With r2SCAN with semicore states, we obtain for an O atom (bonded to 1 Ga and 2 Zn at 1.83 to 2.10 Å) in InGaZnO₄ in a low-density amorphous state at 5.53 g/cm³ (defect-free quenched configuration #8) (remark: such values missed their lab check; a learned potential made the glass; the sign means little, as η is near 1) a nuclear quadrupole coupling constant C_Q of ¹⁷O of 5.10 MHz.